| Formula | Space group | Case | Theory | Result |
|---|---|---|---|---|
| monoclinic Mg₃InLa₂PtLi | No. 8 | - | HSE06 | calculated band gap 0.0 eV |
| monoclinic YAu₈Al₂ | No. 12 | (110) face, 12.1 Å film | PET-OMAD-S (machine-learned potential) | surface formation energy 1.2 J m⁻² |
| Y6BiSe5 | C2/m | - | PET-OMat-S (machine-learned potential) | Hill shear modulus 27.82 GPa; E_VRH 73.62 GPa; Poisson's ratio (Hill) 0.323; polycrystalline longitudinal elastic wave velocity v_l 4.139 km s⁻¹; S-wave velocity of the polycrystalline material 2.116 km s⁻¹; elastic-constant Debye temperature T_D 240.3 K |
| hexagonal vanadium monosulfide | No. 187 | In at the vanadium position (In_V), 1 in 18 | MACE-MPA-0 (machine-learned potential) | ΔE_sub 2.9 eV |